First-principles data

Crystal; Case; Theory; Remark; Net Rh growth per cycle (400 °C) [atoms/nm²]
thermal ALD of Rh on Rh(211) from Rh(cod)Cp, then NH3; doses: 10 Pa for 2 s then 100 Pa for 10 s, with 5 s purges, cod: 1,5-cyclooctadiene; a mean-field microkinetic model on r2SCAN+rVV10//rev-vdW-DF2 (worse than guessing on published processes); "this model missed its lab check; every site acts as a step edge in the model; the precursor already loosens a ligand as it lands; the model has no sink for the precursor's carbon, so any that stays limits growth; the slab's lower magnetic state isn't used; self-limited growth; the cycles swing, perhaps falsely, and their mean is taken"; 0.80